DFT results

r2SCAN-D4/SMD//B3LYP-D4 with no outer waters and a literature proton hydration energy gives the aqueous deprotonation reaction [Ga(C₂H₆O₇P₂)(H₂O)₄]⁺ → [Ga(C₂H₆O₇P₂)(OH)(H₂O)₃] + H⁺ (ligand, in any protonation state: 1-hydroxyethane-1,1-diphosphonate) (remark: the same calculation in ωB97M-V/SMD missed its lab check; the method's mean absolute error on like measurements is 4.0 log units) a pKa value at 25 °C of 1.6.